First-principles data

[r2SCAN meta-GGA] α-alumina (#167), interstitial N (N_i) diffusion, path: the lowest for long-range travel, charge +3 (remark: depends on the cell's size; not checked against measurements): activation barrier for hopping = 2.94 eV, ΔVm (> 0 if the migration barrier rises under compression) = 5.0 Å³, slope of migration energy vs. tensile biaxial strain in the (001) plane = -358 meV/%, minimum strain derivative of the migration barrier over orientations, uniaxial stress along [100] (tensile strain positive) = -188 meV/%, highest change in migration barrier per unit tensile strain over all orientations, uniaxial stress along [100] = -34 meV/%
[PBE0-D3(BJ)] gaseous Si(NMe2)3(OAc): dipole moment of the molecule, μ = 1.81 D, E(HOMO) = -6.27 eV, theoretical HOMO–LUMO gap = 6.00 eV, zero point energy = 792.4 kJ mol⁻¹, S°_298 = 592 J/(mol K), strongest IR band position (harmonic) = 1032 cm⁻¹
[PBE0-D3(BJ)//ωB97X-D3(BJ)] gas-phase dissociative electron attachment e⁻ + Ta(NtBu)(OH) → Ta(NtBu)⁻ + OH (remark: not checked against measurements): thermodynamic threshold (T = 0 K) = 4.56 eV
[ωB97M-V//ωB97X-D3(BJ)] gas-phase dissociation Co(MeCp)H⁺ (rearranged) → CoH + MeCp⁺ (remark: not checked against measurements; a ground state's spin is unsure): dissociation energy (T = 0 K) = 3.86 eV
[PBE0-D3(BJ)//ωB97X-D3(BJ)] reaction MoBr2(CO)4(g) + e⁻ → MoBr2(CO)3(g) + CO⁺(g) + 2e⁻ (remark: not checked against measurements; a ground state's spin is unsure): thermodynamic threshold (T = 0 K) = 15.11 eV
[GGA-PBEsol] a single Mo adatom on two layers of pseudomorphic Rh on Ir(111) (remark: the same calculation in r2SCAN+rVV10 missed its lab check on metal adatoms; the added element's arrangement is assumed): adatom adsorption energy E_ads (gas-phase atom as zero, negative if bound) = -6.114 eV
[rev-vdW-DF2] Al(N(CH3)2) adsorbed on Al-terminated θ-CuAl2(001): net adsorbate charge (Bader partitioning of the electron density) = -0.25 e, work function change upon adsorption at one adsorbate per 1.46 nm² = -0.31 eV, highest adsorbate normal-mode frequency (harmonic approximation) = 2996 cm⁻¹
[transition-state theory on r2SCAN+rVV10] pristine W(110), reaction [C2H3O2]* + Hf(OtBu)4 → OtBu* + [C2H3O2]Hf(OtBu)3* (Hf(OtBu)4 = tetrakis(tert-butoxo)hafnium) at a full inhibitor layer of acetic acid (bound by AcOH → C2H3O2* + ½ H2; 7.4 per nm²), lateral cell area 1.48 nm², under 10 Pa of gas (remark: not checked against measurements; a surface atom is drawn up, over an unknown barrier; from a constrained structure, not a true saddle; the final products' energy is unknown; with estimated vibrations): log10(net TOF / s⁻¹) at 150 °C, without competing reactions = -97.3, log10(net TOF / s⁻¹) at 250 °C, without competing reactions = -80.1, log10(net TOF / s⁻¹) at 350 °C, without competing reactions = -68.4
[r2SCAN on r2SCAN+rVV10 geometries] bare CoSi2(111), ending in a Si-Co-Si trilayer, intact adsorbed CO2, coverage 0.91 per nm²: Φ (with adsorbate) = 5.39 eV
[HSE06//r2SCAN+rVV10] H-terminated Si0.5Ge0.5(100)-(2×1) surface with one H per dimer atom, removal of one surface atom as GeH(g), simulation cell with a 1.23 nm² cross-section parallel to the surface (remark: not checked against measurements; an upper bound; one random arrangement of the alloy): removal energy of the most easily removed site found, with surface species providing any ligands = 5.79 eV
[ωB97M-V without VV10//ωB97X-D3(BJ)] gaseous Bi(NH2)3, name: triamidobismuth (remark: not checked against measurements): rotationally averaged electronic polarisability in the static limit = 11.3 Å³
[ωB97M-V/SMD//B3LYP-D4 with no outer waters] aqueous conversion of [VCl(H2O)5]²⁺ (octahedral, triplet) to [VCl(H2O)6]²⁺ (capped trigonal prismatic, triplet), reaction balanced with liquid water (remark: not checked against measurements): standard Gibbs energy change (ΔG°, 25 °C) = 38.6 kJ mol⁻¹